{"compound": "MgGa3", "space_group": "I4/mmm", "system": "neutral point defect v_Mg, 36-site supercell, μ_Mg at the Mg-rich limit", "method": "DFT-HSE06", "remark": "doubtful: it includes the strain energy of another functional's geometry", "formation energy [eV]": 0.54}
{"compound": "ordered W0.4Mo0.6S1.8Se0.2", "space_group": "Cm", "system": "two-dimensional (2D) nanosheet, 2 layers thick", "method": "DFT (LDA)", "remark": "doubtful", "electron affinity [eV]": 4.25}
{"compound": "NaGeP", "space_group": "P6_3mc", "method": "DFT (LDA)", "calculated smallest direct gap [eV]": 1.246}
{"compound": "ScTi3", "space_group": "P6_3/mmc", "system": "point defect Hf_Sc, 1 in every 6 substituted", "method": "DFT-PBEsol", "density of states within about 0.4 eV of the Fermi level [states/eV per atom]": 1.207}
{"compound": "BaBi2B2O7", "space_group": "R32", "method": "MACE-MPA-0+D3(BJ) (machine-learned potential)", "volume [Å³ per atom]": 14.7}
{"compound": "cobalt monogermanide(100) surface", "space_group": "Pnma", "system": "13.4 Å slab", "method": "SevenNet-l3i5 (machine-learned potential)", "surface energy [J/m²]": 1.70}
{"compound": "SrHfB2C2", "space_group": "P-3m1", "system": "neutral point defect v_Hf, supercell size: 24 atoms", "method": "DFT-r2SCAN", "density of states within about 0.4 eV of the Fermi level [states/eV per atom]": 0.181}
{"compound": "ordered Cd0.6Hg0.4Te", "space_group": "Cm", "system": "neutral point defect v_Hg (site 1 of 2), 30-atom supercell, elemental reference states", "method": "DFT-PBEsol", "remark": "doubtful", "formation energy [eV]": 1.67}
{"compound": "Sn2MnTe4(110) surface", "space_group": "C2/m", "system": "11.7 Å slab", "method": "HSEsol", "remark": "doubtful: it includes the strain energy of another functional's geometry", "surface energy [J/m²]": 0.36}
{"compound": "Mo2CoNiSi2", "space_group": "R3m", "system": "Zn substituting for Si (4-fold site), 1 in 8", "method": "DFT-r2SCAN", "density of states within about 0.4 eV of the Fermi level [states/eV per atom]": 1.078}
{"compound": "ordered AlAs0.5Sb0.5(11-20) surface", "space_group": "P3m1", "system": "6.3 Å slab", "method": "DFT (LDA)", "electron affinity [eV]": 4.68}
{"compound": "PbCdI4", "space_group": "C2/m", "system": "point defect Al_Cd, 1 in every 6 substituted", "method": "rVV10", "substitution energy [eV]": 0.79}
{"compound": "CuInO3", "space_group": "R3m", "method": "DFT-HSE06", "density of states within about 0.2 eV of the Fermi level [states/eV per atom]": 0.068}
{"compound": "LaBiO3(100) surface", "space_group": "Pnma", "system": "9.7 Å slab", "method": "DFT-HSE06", "electron affinity [eV]": 2.63}
{"compound": "Y4Au3Zn", "space_group": "P4/mmm", "system": "point defect Sn_Zn, 1 in every 4 substituted", "method": "DFT-r2SCAN", "lattice constant a [Å]": 3.585, "lattice constant c [Å]": 14.44, "mean distance from the doped site to its 14 nearest neighbours [Å]": 3.360, "change in volume per atom [%]": 1.304}
{"compound": "FeAl", "space_group": "Imma", "system": "(010) surface, 8.0 Å film", "method": "r²SCAN+rVV10", "density of states within about 0.2 eV of the Fermi level [states/eV per atom]": 0.546, "spin polarisation near the Fermi level [%]": -39.78, "largest spin moment on one atom [μB]": 2.785}
{"compound": "NbFeCo4", "space_group": "F-43m", "system": "neutral point defect Co_Fe, supercell size: 24 atoms", "method": "DFT-r2SCAN", "density of states within about 0.4 eV of the Fermi level [states/eV per atom]": 1.030, "spin polarisation near the Fermi level [%]": -57.62, "net spin moment of the cell [μB]": 31.38, "largest spin moment on one atom [μB]": 2.918}
{"compound": "CrIr3(111) surface", "space_group": "Pm-3m", "system": "6.5 Å slab", "method": "HISS", "remark": "doubtful", "work function [eV]": 4.91}
{"compound": "HfSn4Se10", "space_group": "C2/m", "system": "point defect As_Se (site 4 of 5), 1 in every 20 substituted", "method": "optB88-vdW", "remark": "doubtful: it includes the strain energy of another functional's geometry", "substitution energy [eV]": 1.37}
{"compound": "Sc5GeS5", "space_group": "C2/m", "method": "DFT-PBEsol", "lowest optical phonon at the zone centre (negative if imaginary) [cm⁻¹]": 119.9}
{"compound": "MnSnSe4", "space_group": "C2/m", "system": "neutral point defect v_Sn, supercell size: 36 atoms", "method": "BEEF-vdW", "density of states within about 0.4 eV of the Fermi level [states/eV per atom]": 0.448, "spin polarisation near the Fermi level [%]": 10.78, "net spin moment of the cell [μB]": 14.43, "largest spin moment on one atom [μB]": 3.100}
{"compound": "magnesium manganite", "space_group": "Fddd", "system": "point defect Pt_Mn, 1 in every 8 substituted", "method": "DFT-r2SCAN", "lattice constant a [Å]": 8.095, "lattice constant b [Å]": 8.156, "lattice constant c [Å]": 9.365, "mean distance from the doped site to its 4 nearest neighbours [Å]": 2.041, "change in volume per atom [%]": 1.727}
{"compound": "ringwoodite (magnesium orthosilicate)", "method": "MN15-L", "calculated widest gap near the Fermi level [eV]": 6.283, "calculated gap between filled and empty levels [eV]": 6.283, "experiment": "Mg2SiO4 (forsterite, Pnma): optical gap = 7.5 eV (single crystal, onset of absorption, possibly excitonic, band gap may be higher, optical transmission)"}
{"compound": "HfTi2Ga2", "space_group": "P4/mbm", "system": "Hg substituting for Ga, 25% Hg", "method": "AM05", "density of states within about 0.4 eV of the Fermi level [states/eV per atom]": 1.075}
{"compound": "CaPtPdGa2", "space_group": "P4/nmm", "system": "neutral point defect Ga_Pd, supercell size: 30 atoms", "method": "DFT-r2SCAN", "density of states within about 0.4 eV of the Fermi level [states/eV per atom]": 0.454}
{"compound": "Nb4V2C3", "system": "(10-10) thin film, ~9 Å slab cut parallel to {11-20} of the hexagonal parent structure, with W occupying the outermost Nb sites", "method": "vdW-DF", "magnetic moment [μB per atom]": 0.08}
{"compound": "ZnInAsSe(11-20) surface", "space_group": "R3m", "system": "4.2 Å slab", "method": "HISS", "ionization energy [eV]": 6.17}
{"compound": "Ti5WRu6", "system": "(001) thin film, parent-cubic {110} orientation, with a thickness of about 13 Å", "method": "DFT-PBEsol", "work function [eV]": 4.59}
{"compound": "Au5Ag4Zn", "space_group": "P4/mmm", "method": "DFT-HSE06", "calculated band gap [eV]": 0.00}
{"compound": "Co3Ni", "space_group": "Pm-3m", "system": "(111) surface, 10.0 Å film", "method": "DFT (LDA)", "remark": "doubtful", "spin polarisation near the Fermi level [%]": -65.80}
{"compound": "BeV2O6", "space_group": "C2", "system": "neutral O vacancy (site 1 of 3), 36-atom cell, from the pure elements", "method": "DFT-HSE06", "formation energy [eV]": 2.40}
{"compound": "MnSn4Te5(110) surface", "space_group": "I4", "system": "13.8 Å slab", "method": "r²SCAN+rVV10", "remark": "not the ground state", "magnetic moment [μB per atom]": 0.50}